Computed values

We ran PBEsol on CsBiSTe in R3m, no. 160 and found that its conduction-band effective mass is 0.16 mₑ.
When a 2D form of MgBi2Te4 in R-3m, no. 166 (2 layers) is calculated with r²SCAN+rVV10, the conduction-band effective mass is 0.12 mₑ.
We ran r2SCAN on Ti2Pt2GaSb in I-42d, no. 122 (remark: doubtful) and found that its conduction-band effective mass is 0.65 mₑ.
When a 2D form of AlCl3 in R-3, no. 148 (1 layer) is calculated with HSE06+D3 (remark: doubtful), the conduction-band effective mass is 1.37 mₑ.
We ran r2SCAN on NaMg2AlS4 in I-42m, no. 121 and found that its conduction-band effective mass is 0.29 mₑ.
We ran r2SCAN on Lu2S3O in Cm, no. 8 (remark: doubtful) and found that its conduction-band effective mass is 0.77 mₑ.
We ran HSE06 on YAgOSe in R-3m, no. 166 and found that its conduction-band effective mass is 0.34 mₑ.
When a 2D form of W2S3Se in Cm, no. 8 (1 layer) is calculated with optB88-vdW, the conduction-band effective mass is 0.38 mₑ.
When BaOsF6 in R-3m, no. 166 is calculated with HSE06 (remark: doubtful), the conduction-band effective mass is 5.79 mₑ.
When Ca2Li8AsP3 in Pm, no. 6 is calculated with PBEsol (remark: doubtful), the conduction-band effective mass is 0.41 mₑ.
We ran rMS-RPBEl on Ag2Al2S2TeSe in P1, no. 1 and found that its conduction-band effective mass is 0.19 mₑ.
We ran optB88-vdW on LuScCl4Br2 in C2 and found that its conduction-band effective mass is 1.37 mₑ.
When AlGa3S4F4 in P3m1 is calculated with PBEsol+D3(BJ), the conduction-band effective mass is 0.28 mₑ.
We ran WC on Al2In2PAsSb2 in Amm2, no. 38 (remark: doubtful: the gap is so narrow that the bands may be inverted) and found that its conduction-band effective mass is 0.08 mₑ.
We ran PBEsol on Rb2BaCd2Se4 in C2/m, no. 12 and found that its conduction-band effective mass is 0.21 mₑ.
When As4O2Se3S in Cm, no. 8 is calculated with SOGGA, the conduction-band effective mass is 0.39 mₑ.
When W3Se5S in Cm, no. 8 is calculated with TASK (remark: doubtful), the conduction-band effective mass is 0.75 mₑ.
We ran r2SCAN on In2Al3P4As in Imm2, no. 44 (remark: doubtful) and found that its conduction-band effective mass is 0.34 mₑ.
We ran GLLB-SC on HfZrH4S4 in C2/m, no. 12 (remark: doubtful) and found that its conduction-band effective mass is 0.69 mₑ.
We ran MS-B86bl on ScNbO4 in C2/m, no. 12 and found that its conduction-band effective mass is 1.04 mₑ.
When SrCaSe3S in Aem2, no. 39 is calculated with r2SCAN, the conduction-band effective mass is 0.42 mₑ.
When Cs2AgAuF6 in I4/mmm, no. 139 is calculated with OFR2, the conduction-band effective mass is 1.32 mₑ.
When a sheet of PbCdI4 in C2/m (2 layers) is calculated with vdW-DF-cx, the conduction-band effective mass is 0.39 mₑ.
When InAlTe3 in Cc, no. 9 is calculated with HSE06, the conduction-band effective mass is 0.26 mₑ.
We ran PBEsol on SrZrAs2O8 in C2/m, no. 12 and found that its conduction-band effective mass is 0.90 mₑ.
When BaCaZnNSb in P21/m is calculated with optB88-vdW, the conduction-band effective mass is 0.78 mₑ.
When BaCaAuO2Cl in P2/m, no. 10 is calculated with r²SCAN+D3(BJ), the conduction-band effective mass is 0.63 mₑ.
When Al5PAsSb3 in Imm2, no. 44 is calculated with PBEsol, the conduction-band effective mass is 0.32 mₑ.
We ran PBEsol on Sr3SSe2 in Immm, no. 71 (remark: doubtful) and found that its conduction-band effective mass is 0.38 mₑ.
When Sn4PtS3Se7 in Cm is calculated with HSE06 (remark: doubtful: differences from other cells or methods may come from unequal k-meshes, smearings or other settings), the conduction-band effective mass is 0.59 mₑ.
When a 2D form of Sn3S4Se2 in R3, no. 146 (2 layers) is calculated with MS-PBEl, the conduction-band effective mass is 0.37 mₑ.
When Li2NbVSe4 in P-6m2, no. 187 is calculated with PBEsol, the conduction-band effective mass is 0.99 mₑ.